Calculated properties

With DD-PBE0 on HSE06 geometries, we obtain for C on O's site next to Mg on Hf's site in monoclinic HfO2 (space group P21/c) (charge 0, spin 1, on the O site with 3 Hf at a mean 2.08 Å, about C1 symmetry, nucleus: Hf with 6 O at 2.09 to 2.18 Å and 1 C at 2.34 Å, 2.34 Å from the atom with the most spin) (remark: the ground state is unsure) a Voronoi spin population of the atom of 0.082 electrons.
Calculations on the complex formed by hydrogen at an interstitial site and vanadium incorporated on the silicon sublattice in 4H-silicon carbide (4H polytype, charge +1, spin 1/2, on the quasi-cubic site of Si, about C1 symmetry, nucleus: V with 1 H at 1.85 Å, 4 C at 1.89 to 2.19 Å and 3 Si at 2.55 to 2.62 Å, part of the defect and with the most spin) with r2SCAN on HSE06 geometries yield a Voronoi spin population of the atom of 0.897 electrons.